Simulation summary

Formula & Space group & Case & Method & Remark & Result \\
\hline
amorphous In-Ga-Zn oxide (In:Ga:Zn = 4:2:3) & - & O atom (bonded to 4 In at 2.15 to 2.36 Å), defect-free, quenched sample 5 & r2SCAN with semicore states & such values missed their lab check; a learned potential made the glass & quadrupole coupling C_Q of ¹⁷O 2.66 MHz \\
a-SiO2 with a surface OH coverage of 4.1 per nm² & - & reaction phenol → OPh* + H* (by O-H scission, opening one of the surface's Si-O bonds), A = 1.45 nm², P = 10 Pa & transition-state theory on r2SCAN+rVV10 & this method missed its lab check on sticking probabilities; a lower path may exist; one patch of a glass that a learned potential made; the adsorbed and transition states count from slightly different forms of the surface; the product can fall back, so it assumes a further step that takes 1 s; the slab has a lower form; with estimated vibrations & log10 of the net rate per site in s⁻¹, ignoring competing reactions (150 °C) -5.9; log10 of the net rate per site in s⁻¹, ignoring competing reactions (250 °C) -5.3; log10 of the net rate per site in s⁻¹, ignoring competing reactions (350 °C) -6.4; log10 of the net rate per site in s⁻¹, ignoring competing reactions (450 °C) -7.4 \\
amorphous InGaZnO4 (a-InGaZnO4) & - & Ga atom (bonded to 4 O; 3.09 Å from the defect) at an O vacancy (charge +2; the missing O was bonded to 3 In and 1 Zn; nearest metals In at 2.2 Å, Zn at 2.3 Å, In at 2.4 Å, In at 2.6 Å and Ga at 3.1 Å) & LAK on r2SCAN geometries & such values missed their lab check; a learned potential made the glass & quadrupole coupling C_Q of ⁷¹Ga -18.5 MHz \\
amorphous In-Zn oxide (In:Zn = 1:3) & - & In atom (bonded to 5 O; 3.26 Å from the defect) at interstitial H (charge +1; as a hydroxyl; nearest metals Zn at 2.4 Å, Zn at 2.4 Å, Zn at 2.5 Å, Zn at 2.9 Å and Zn at 2.9 Å) & HSE06 on r2SCAN geometries & such values missed their lab check, which had only other elements; a learned potential made the glass & quadrupole coupling C_Q of ¹¹⁵In 254 MHz \\
hydroxylated m-ZrO2(-111) at a bridging OH coverage of 4.5 nm⁻² & - & surface O atom (bonded to 3 Zr; 1.2 Å below the surface's top heavy atom; one of 9 alike) & r2SCAN+rVV10 & - & shortest bond length O-Zr 2.08 Å; longest bond length O-Zr 2.27 Å \\
opening of the adsorbed cyclo[CCCCHCH] ring into CCHCHCC* on Al-terminated RuAl(100) & - & - & harmonic transition-state theory on RPBE//rev-vdW-DF2 & - & log10 of the forward rate constant in s⁻¹ (200 °C) -3.7; log10 of the forward rate constant in s⁻¹ (300 °C) -0.7; log10 of the forward rate constant in s⁻¹ (400 °C) 1.4; log10 of the backward rate constant in s⁻¹ (300 °C) 4.9 \\
Y5Si3H & P6_3/mcm, #193 & crystal structure from r2SCAN & r²SCAN & a lower, magnetic state may exist & mean Fermi velocity 2.98 ×10⁵ m/s \\
an extra Ir atom in amorphous HfSiO4 & - & charge +2, mean over cells' lowest sites & r²SCAN & a learned potential made the glass & Bader charge of Ir 1.06 e; net spin moment 1 μB \\
reaction 12 NiSi2(s) + Ni(Me-amd)2(g) → Si3N4(s) + 13 NiSi(s) + 8 SiC(s) + 9 H2(g) & - & Me-amd: N,N'-dimethylacetamidinate & RPBE//rev-vdW-DF2 & this method missed its lab check, putting depositions too far uphill & electronic reaction energy -8.28 eV; reaction free energy with each gas at 1 bar (200 °C) -13.36 eV; reaction free energy with each gas at 1 bar (300 °C) -14.02 eV; reaction free energy with each gas at 1 bar (400 °C) -14.69 eV \\
the aqueous cleavage of the Si-N bond of Si(NH2)2(OH)-NHSiH3 (a cluster model of silicon nitride) by H2O2 (keeping its O-O bond) & - & 3 further explicit waters, etchant at 1 mol/L, associative path & ωB97M-V/SMD//B3LYP-D4 & this method missed its lab check; ωB97M-V's Si-N barriers are far below those from measured etch rates & gas-phase electronic part of the Gibbs energy barrier at 25 °C -38.7 kJ/mol; continuum solvation part of the Gibbs energy barrier at 25 °C 43.4 kJ/mol; zero-point part of the Gibbs energy barrier at 25 °C 7.7 kJ/mol; thermal enthalpy part of the Gibbs energy barrier at 25 °C -0.9 kJ/mol; entropic (-TΔS) part of the Gibbs energy barrier at 25 °C 52.0 kJ/mol \\
a bilayer of α-In2Se3 (fourfold side down) in AbBcA CaAbC stacking & - & sites lettered from the bottom, anions in capitals & r2SCAN+rVV10 & not checked against measurements; rough, as the gap is nearly or fully closed; a layer's own planes slip at some shifts, so it may keep its form only by symmetry & energy relative to AbBcA BcCaB stacking 2.34 meV per unit cell; electrostatic potential step (vacuum above minus below) -2496.6 mV; electron transfer from the lower layer to the upper -4.84 ×10¹² cm⁻² \\
hydroxylated (-111) surface of monoclinic HfO2 with 2.3 terminal and 2.3 bridging OH groups per nm² & - & C atom (bonded to 3 C) of intact adsorbed benzaldehyde, surface concentration Γ = 0.76 nm⁻² & r2SCAN ΔSCF on r2SCAN+rVV10 geometries & not checked against measurements & core-level C 1s binding-energy shift (relative to C bonded to 3 C in gaseous benzaldehyde) 0.05 eV; initial-state part of the C 1s shift (relative to C bonded to 3 C in gaseous benzaldehyde) 1.12 eV; final-state (screening) part of the C 1s shift (relative to C bonded to 3 C in gaseous benzaldehyde) -1.07 eV \\
layered hexagonal (held flat) GaN with Sc on 8.33% of the cation sites & - & clamped to the wurtzite phase's (0001) plane at -3% biaxial strain, one quasi-random Ga44Sc4N48 cell & GGA-PBEsol & not checked against measurements & energy relative to the wurtzite film 616.0 meV per formula unit \\
the gas-phase dissociative electron attachment e⁻ + As(SiMe3)Cl2 → As(SiMe3)Cl + Cl⁻ & - & - & CCSD(T)//ωB97X-D3(BJ) & not checked against measurements & thermochemical threshold energy at 0 K -0.32 eV \\
amorphous SiO2 (OH/Si = 1/6, modeled as Si36O75H6) & - & one H2O molecule, diffusion bottleneck in a single cell, its center 2.34 Å from the closest atom of the guest-free glass, closest contact d(H–O) = 2.34 Å & transition-state theory on r2SCAN+rVV10 & not checked against measurements; the glass is a bond-switching model; a lower path may be missing; uncertain by an order of magnitude or more; a real film may be far more permeable & log10 of the permeability in mol/(m s Pa) (that cell's, dilute gas, 200 °C) -13.1; log10 of the permeability in mol/(m s Pa) (that cell's, dilute gas, 400 °C) -13.5 \\
amorphous In-Zn-O with In:Zn = 2:1 & - & Zn atom (bonded to 4 O; 3.75 Å from the defect) at an O vacancy holding one H (charge -1; as H on metal; the missing O was bonded to 3 In; nearest metals In at 2.0 Å, In at 2.0 Å, In at 2.2 Å, In at 3.3 Å and In at 3.8 Å) & r²SCAN & such values missed their lab check; a learned potential made the glass; the structure isn't a minimum in HSE06; it may ionize in a larger cell; metals trap two of the electrons, and in HSE06 such forms are almost never as stable as charge +1; includes a lasting rearrangement of the glass; the sign means little, as η is near 1 & quadrupole coupling C_Q of ⁶⁷Zn 17.6 MHz; field-gradient asymmetry η 0.93 \\
Co(CO)3(NO) adsorption complex on clean Ir(111) & - & molecular adsorbate, areal density 0.98 nm⁻² & r2SCAN+rVV10 & at best metastable, as a reacted form is lower in r2SCAN+rVV10 & shortest bond from adsorbate C to surface Ir 1.91 Å; largest change in Co-C bond length on adsorption 0.265 Å; largest change in C-O bond length on adsorption 0.026 Å; largest change in Co-N bond length on adsorption -0.022 Å \\
the reaction TaCl5* + Al* → TaCl4* + AlCl* on Al-terminated Al3Ta(110) & - & - & RPBE//rev-vdW-DF2 & this method puts whole depositions too far uphill; the program warned about an electronic state & reaction energy (each species adsorbed separately) -0.69 eV \\
gaseous WF5(OEt) & - & name: ethoxopentafluorotungsten & binary-encounter-Bethe (BEB) theory on Hartree-Fock orbitals with an ωB97M-V threshold & not checked against measurements; Hartree-Fock's electronic state may differ from DFT's & total electron-impact ionization cross section at 200 eV 12.3 Å²; total electron-impact ionization cross section at 500 eV 8.07 Å²; total electron-impact ionization cross section at 1000 eV 5.12 Å² \\
gaseous NiCl2(SMe2) & - & - & r2SCAN-D4//PBE0-D3(BJ) & - & energy of the broken-symmetry singlet relative to the triplet 33.5 kJ/mol \\
perovskite SrTiO3 with 1 Zn for Ti and 2 Ta for Ti in 8 formula units & - & lowest arrangement found, stress-free, space group P1, pseudocubic axes a ≤ b ≤ c & r2SCAN+rVV10 & not checked against measurements; its symmetry isn't settled & lattice constant a 3.912 Å; lattice constant b 3.912 Å; lattice constant c 3.977 Å; volume per formula unit 60.87 Å³; mean bond angle at the anions that join octahedra 171.2 degrees \\
α-PbO2-type TiO2 with 2 B substituted for Ti and 1 O vacancy per 16 formula units & - & lowest-energy configuration found, zero stress & HSE06 on r2SCAN+rVV10 geometries & the same calculation in r2SCAN+rVV10 missed its lab check; these methods wrongly put other TiO2 phases below rutile; the α-PbO2-type cell's phonons weren't tested & energy relative to the rutile phase 25.3 meV per formula unit \\
InP & F-43m, #216 & cleavage along a (110) plane decorated with H interstitials, 8.11 H/nm² (2 per primitive 2D cell) in the cleavage plane, charge-neutral cell, interlayer spacing of 2.09 Å at the cut, both faces terminated by In and P & r²SCAN & the guests' form in the crystal is probably only metastable & traction (at a rigid opening of 0.25 Å) 10.0 GPa; traction (at a rigid opening of 0.45 Å) 13.2 GPa; traction (at a rigid opening of 0.65 Å) 13.9 GPa; traction (at a rigid opening of 0.9 Å) 12.8 GPa; traction (at a rigid opening of 1.4 Å) 8.39 GPa; traction (at a rigid opening of 2.2 Å) 3.00 GPa \\
gaseous SeCl(NH2) & - & name: amidochloroselenium & ωB97X-D3(BJ) & - & Hirshfeld charge on the Se atom 0.15 e; Hirshfeld charge on the Cl atom -0.17 e; Hirshfeld charge on the amido ligand 0.02 e \\
Si3N4-covered Si(001) & - & Si atom (bonded to 1 H at 1.51 Å and 3 Si at 2.33 to 2.37 Å; 1.3 Å into the Si from the interface) in a stack & HSE06 ΔSCF & atoms' shifts narrowly missed their lab check; one small model of the interface; the frozen core made Si's shifts 12% too large in test molecules & core-level Si 2p binding-energy shift (relative to the mean line inside the Si) 0.13 eV \\
gas-phase dissociative ionization e⁻ + GaCl2(NHtBu) → GaCl2 + NHtBu⁺ (rearranged) + 2 e⁻ & - & - & PBE0-D3(BJ)//ωB97X-D3(BJ) & not checked against measurements & thermochemical threshold energy at 0 K 8.26 eV \\
gas-phase reaction HF + Si(NH2)3 → H + SiF(NH2)3 & - & second reactant: a molecular model of a K centre, which is a threefold Si with an unpaired electron; surface modeled: silicon nitride & transition-state theory with Eckart tunneling on PBE0-D3(BJ)//ωB97X-D3(BJ) & not checked against measurements & log10 of the rate constant in cm³ molecule⁻¹ s⁻¹ (100 °C, high-pressure limit) -18.5; log10 of the rate constant in cm³ molecule⁻¹ s⁻¹ (200 °C, high-pressure limit) -17.4; log10 of the rate constant in cm³ molecule⁻¹ s⁻¹ (300 °C, high-pressure limit) -16.7; log10 of the rate constant in cm³ molecule⁻¹ s⁻¹ (400 °C, high-pressure limit) -16.1 \\
AlH(CH3)Cl* dissociation to AlHCl* + CH3* on Al3Ti(110)-Al & - & - & optB88-vdW//rev-vdW-DF2 & the same calculation in rev-vdW-DF2 missed its lab check; the saddle is mainly another motion than the bond's breaking & activation barrier from the adsorbed reactant 0.56 eV; energy of the transition state relative to the gas-phase reactant -1.20 eV \\
Cr–I pair (neutral atoms, isolated) & - & most stable electronic state found, plus sign indicates excess positive charge on the I side & scalar-relativistic r2SCAN & - & dipole moment (0.7 Å apart) -0.39 D; dipole moment (0.8 Å apart) -2.86 D; dipole moment (0.9 Å apart) -1.71 D; dipole moment (1 Å apart) -0.19 D; dipole moment (1.1 Å apart) -0.17 D; dipole moment (1.2 Å apart) -0.13 D \\
β-Si3N4(0001) with a mixed termination of 6.0 NH2 nm⁻² and 6.0 NH nm⁻² & - & etch step (*N)2(*NH)SiF + HF(g) → (*N)2SiF2···*NH2 (HF adding across the Si-N back bond (to *NH); biaxially strained by +2%), in-plane cell area of 1.56 nm² & transition-state theory on rev-vdW-DF2//r2SCAN+rVV10 & r2SCAN+rVV10 missed its lab check on barriers & log10 of the rate of crossing the barrier in s⁻¹ (from the gas at 1 Torr, per free site, 25 °C) -7.8; log10 of the rate of crossing the barrier in s⁻¹ (from the gas at 1 Torr, per free site, 250 °C) -3.5; log10 of the rate of crossing the barrier in s⁻¹ (from the gas at 1 Torr, per free site, 600 °C) -1.2; log10 of the rate constant of crossing the barrier in s⁻¹ (from the adsorbed state, 25 °C) -5.6; log10 of the rate constant of crossing the barrier in s⁻¹ (from the adsorbed state, 250 °C) 1.7; log10 of the rate constant of crossing the barrier in s⁻¹ (from the adsorbed state, 600 °C) 5.5 \\
HfSiO4 & I41/amd & interstitial H next to interstitial H, charge -1, spin 1/2, about C2 symmetry, nucleus: O with 1 Si at 1.74 Å and 2 Hf at 2.10 to 2.11 Å, 2.1 Å from the atom with the most spin, mean of 2 alike & DD-PBE0 on HSE06 geometries & this charge is never the stable one & isotropic ¹⁷O hyperfine coupling a 2.27 MHz; axial ¹⁷O hyperfine coupling b (A∥ = a + 2b) -5.55 MHz; quadrupole coupling eQVzz/h of ¹⁷O 2.86 MHz; net spin on the atom (in its Voronoi cell) 0.029 electrons \\
amorphous phase of In-Ga-Zn-O with 1:1:4 cation stoichiometry & - & Ga atom (bonded to 4 O at 1.79 to 1.91 Å), defect-free quenched configuration #1 & LAK on r2SCAN geometries & such values missed their lab check; a learned potential made the glass & quadrupole coupling C_Q of ⁷¹Ga -25.6 MHz \\